Computed values

Cd2Mn2SeTe3 [P3m1] was studied in HSE03 (remark: not the ground state), where its calculated E_g equals 1.25 eV.
potassium indium tungstate [P-3m1] (on the lattice of RbInW2O8) was studied in HSE06 hybrid DFT, where its calculated E_g equals 6.26 eV.
LaZrTaO₆ [P-31c] (on the lattice of LaTiTaO6) was studied in GW (G₀W₀@r²SCAN), where its calculated E_g equals 6.22 eV.
Within DD-r²SCANH, B1 barium monoxide (+1% biaxial strain in the (001) plane, other dimensions held) is found to have a calculated E_g of 4.18 eV. When unstrained BaO (rocksalt, Fm-3m) is measured, the band gap is 4.0 eV.
Within DD-r²SCANH, magnesium ditelluride [Pnnm] is found to have a calculated E_g of 1.50 eV.
Within DFT (PBEsol), TaBiV₂O₁₀ [Amm2] (on the lattice of TaNbV2O10) is found to have a calculated E_g of 1.13 eV.
SnHg₄Se₄Te [I-4m2] was studied in r2SCAN meta-GGA, where its calculated E_g equals 0.00 eV.
RuNiSi₂ [P4mm] was studied in DFT (PBEsol), where its calculated E_g equals 0.00 eV.